DFT results

The Hg 4f7/2 core level of ordered Hg₀.₁₂₅Cd₀.₈₇₅Te in F4̄3m was studied in HSE06, where its E_B referred to the valence-band maximum (VBM) equals 98.37 eV. Within r2SCAN+rVV10, ZrSeS in P2₁/m is found to have a hull distance of 2 meV atom⁻¹, a cohesive energy of 5.60 eV atom⁻¹ and a calculated density of 4.59 g/cc. Within HSE06+SOC, electrons in BaCu2SnSeS3 in P1 is found to have a Seebeck coefficient at 900 K and a carrier concentration of 1e+18 cm⁻³ of -516 μV K⁻¹, a Seebeck coefficient at 900 K and a carrier concentration of 1e+19 cm⁻³ of -322 μV K⁻¹, a Seebeck coefficient at 900 K and a carrier concentration of 1e+20 cm⁻³ of -156 μV K⁻¹ and a Seebeck coefficient at 900 K and a carrier concentration of 1e+21 cm⁻³ of -64 μV K⁻¹. NbCuSi2 in P4/nmm was studied in r²SCAN, where its unscreened plasma frequency equals 2.3 eV, its Fermi-surface rms of the electron group velocity equals 0.40 ×10⁶ m/s, its logarithmic average phonon frequency ω_log equals 30 meV, its root-mean-square phonon energy ħω_2 weighted by electron–phonon coupling equals 36 meV, its Eliashberg function moment 2∫ω α²F(ω) dω equals 170 meV² and its phonon energy ħω where cumulative λ(ω) reaches λ/2 equals 38 meV.